DFT results

When the reaction Si-Si + HF → Si-F + H-Si of one molecule with one Si-Si bond in hydrogenated amorphous silicon, with 10% H (modelled as H12Si108) (at one 2.45 Å bond picked for a low transition state, with the attacked Si bonded to 4 Si, and the leaving Si to 4 Si at angles of 102°, 114° and 118° to the bond) is calculated with transition-state theory on r²SCAN+rVV10 (remark: not checked against measurements; a learned potential made the glass; other bonds change too; some cells of the glass have a lower form; may be several orders of magnitude too high; the highest of 4 saddles; a higher saddle may lie on the way; no tunnelling or back reaction), the log10 of the reaction rate per bond in s⁻¹ at 25 °C, in equilibrium with the gas at 1 bar is -2.0.